Crystal	System	Method	C 2p share of the extra electron's orbital in the relaxed anion [%]	O 2p share of the extra electron's orbital in the relaxed anion [%]	Cl 3p share of the extra electron's orbital in the relaxed anion [%]	Ga 4s share of the extra electron's orbital in the relaxed anion [%]	Share of the extra electron's orbital in the relaxed anion that lies outside the free atoms' occupied shells [%]	Root-mean-square radius of the extra electron's orbital in the relaxed anion [Å]
gaseous GaCl3(CO)	name: carbonyltrichlorogallium	ωB97M-V//ωB97X-D3(BJ)	48	24	12	6	6	1.8